Calculated properties

formula & symmetry & method & result \\
\hline
AsCuMnO6 & P-31c & r2SCAN+U & site-projected magnetic moment of Cu -0.99 μ_B; site-projected magnetic moment of Mn 2.50 μ_B; site-projected magnetic moment of O -0.14 μ_B \\
Br5CsLiPu & C2/c & r2SCAN+rVV10 & site-projected magnetic moment of Pu 4.80 μ_B \\